Computed values

DFT (LDA) predicts that Co8AgNiPt2 [P2/m, no. 10] has an electronic density of states near the Fermi level (within about 0.4 eV) of 1.202 states/eV per atom, a spin polarization ratio near the Fermi energy of -55.05 % and a maximum local spin moment of 1.634 μB.

DFT-r2SCAN gives Pd4BaO8 [R-3m, no. 166] (remark: doubtful: a missing or small moment may come from starting with too little spin, or none) an electronic density of states near the Fermi level (within about 0.4 eV) of 0.812 states/eV per atom.

rSCAN predicts that Mn2LaSr2O7 [I4mm, no. 107] (nonmagnetic calculation) has an electronic density of states near the Fermi level (within about 0.4 eV) of 0.807 states/eV per atom.

DFT-r2SCAN predicts that PtTeSe [P-3m1, no. 164] has an electronic density of states near the Fermi level (within about 0.4 eV) of 0.325 states/eV per atom.

DFT-PBEsol gives In5Ag8Ni [Amm2, no. 38] (under 5 GPa pressure) an electronic density of states near the Fermi level (within about 0.4 eV) of 0.323 states/eV per atom.

DFT-PBEsol predicts that Y5Te7 [C2/m, no. 12] has an electronic density of states near the Fermi level (within about 0.4 eV) of 0.287 states/eV per atom.

DFT (LDA) gives HfZr3Co4Pt4In4 [P-43m] an electronic density of states near the Fermi level (within about 0.4 eV) of 0.809 states/eV per atom, a spin polarization ratio near the Fermi energy of -16.48 % and a maximum local spin moment of 0.762 μB.

DFT-PBEsol gives Pt6MnZn5 [Immm, no. 71] (remark: not the ground state) an electronic density of states near the Fermi level (within about 0.4 eV) of 0.272 states/eV per atom, a spin polarization ratio near the Fermi energy of 0.96 %, a polycrystalline shear modulus in the Voigt-Reuss-Hill approximation of 76.59 GPa, a VRH-averaged elastic modulus E of 204.1 GPa, a maximum local spin moment of 3.752 μB and a Poisson's ratio ν_H in the Hill approximation of 0.332.